{"compound": "hydroxylated m-ZrO₂(1̄11) with 4.5 bridging OH/nm²", "system": "reaction SiMe3(NMe2) → SiMe3* + NMe2* (SiMe3(NMe2) = (dimethylamino)trimethylsilane), supercell area of 1.33 nm²", "method": "optB88-vdW//r2SCAN+rVV10", "remark": "not checked against measurements", "ΔEr for forming the adsorbed products from the non-interacting reactants, with the surface annealed [eV]": -0.83}
{"compound": "α-cristobalite SiO₂(101) surface with 4.9 single silanol groups per nm²", "system": "band of the torsion of OH bonded to Si (one mode per cell) at the reacting site before the step O-Hf(C5H5)(NMe2)2* → O-HfH(C5H5)(NMe2)* + MeN=CH2 (earlier: HfCp(NMe2)3 binds at O-H and loses NMe2 as HNMe2), simulation cell of 1.6 nm²", "method": "r2SCAN+rVV10", "remark": "not checked against measurements", "IR intensity per cell with the field normal to the surface [km/mol]": 1.6}
{"compound": "WSi₂", "space_group": "I4/mmm", "system": "C11b phase, under uniaxial compressive stress along [110]", "method": "DFT-r2SCAN", "remark": "past the first instability in r2SCAN", "shortest Si–Si bond length at peak stress among bonds present in the unstrained crystal [Å]": 2.3, "maximum Si-Si distance at maximum stress among pairs that are neighbors at zero strain [Å]": 2.93, "smallest tungsten–silicon separation at maximum stress between atoms that were neighbours at zero strain [Å]": 2.37, "largest separation of initially neighbouring tungsten and silicon atoms at the highest stress reached [Å]": 2.81}
{"compound": "O-deficient, Er-doped monoclinic HfO₂ (P21/c), 6.25% of cation sites holding Er and 1.56% of O sites empty for charge neutrality", "system": "epitaxial constraint: polar phase (111), biaxial strain 0%, orientation of lowest energy for this phase, 1 SQS, Hf₃₀Er₂O₆₃", "method": "HSE06 on r2SCAN+rVV10 geometries", "remark": "not checked against measurements; the monoclinic phase is strongly distorted; 4f levels left out", "calculated VBM–CBM gap (counting any defect levels) [eV]": 5.5}